α-aluminum(III) oxide, Ir_Al, defect charge -3, electron spin 1/2, point symmetry ~C1
functional: r²SCAN on HSE06 geometries
remark: this charge is never the stable one
total aluminum spin population: 0.05 electrons
total iridium spin population: 0.68 electrons
total oxygen spin population: 0.27 electrons